amorphous 79TiO2–21ZnO (mol%) was studied in r2SCAN+rVV10 (remark: a learned potential made the glass), where its mass density (ρ) equals 4.206 g/cm3, its elastic modulus equals 120.471 GPa, its mean cationic coordination number ⟨CN⟩ equals 5.390, its mean bond distance equals 1.949 Å and its formation energy E_f equals -3.042 eV per atom.